Calculated properties

Within DFT-LDA, Ga4PAs3 in P3m1 (remark: doubtful: it includes the strain energy of another functional's geometry) is found to have a formation energy of -0.29 eV atom⁻¹.